First-principles data

[r2SCAN+rVV10] Nb_3 on NH-terminated TiN(111), NH filling every site of the next N layer, minimum-energy piled-up or vertical arrangement (remark: an idealized termination): shortest Nb-Nb distance in the cluster = 2.61 angstrom, shortest distance to a surface N atom = 2.06 angstrom, q_B(cluster) = 1.85 e, Σm_Hirshfeld over the cluster atoms (spin only) = 2.5 μ_B, adhesion energy relative to the free cluster frozen in its supported geometry (positive = bound) = 6.94 eV
[DFT-PBEsol] Nb6 cluster on Rh(111), energetically preferred flat adsorption geometry: shortest Nb-Nb distance in the cluster = 2.71 angstrom, shortest distance to a surface Rh atom = 2.30 angstrom, q_B(cluster) = 3.65 e, Σm_Hirshfeld over the cluster atoms (spin only) = 0.8 μ_B, adhesion energy relative to the free cluster frozen in its supported geometry (positive = bound) = 26.22 eV
[r2SCAN+rVV10] Nb 5-mer on clean Ge(100) reconstructed p(2×2) with buckled dimers, minimum-energy piled-up or vertical arrangement (remark: an atom lies within the surface): shortest Nb-Nb distance in the cluster = 2.54 angstrom, shortest distance to a surface Ge atom = 2.59 angstrom, q_B(cluster) = 2.86 e, Σm_Hirshfeld over the cluster atoms (spin only) = 0.9 μ_B, adhesion energy relative to the free cluster frozen in its supported geometry (positive = bound) = 13.81 eV
[r2SCAN+rVV10] cluster of 2 niobium atoms on the molybdenum (110) surface with half a monolayer of oxygen ordered (2×1) in threefold hollow sites, putative global minimum, including any reaction with the surface (remark: it reacts with the surface, and a lower structure may well be missing): shortest Nb-Nb distance in the cluster = 2.98 angstrom, shortest distance to a surface O atom = 1.90 angstrom, q_B(cluster) = 2.99 e, Σm_Hirshfeld over the cluster atoms (spin only) = 0.0 μ_B, adhesion energy relative to the free cluster frozen in its supported geometry (positive = bound) = 11.76 eV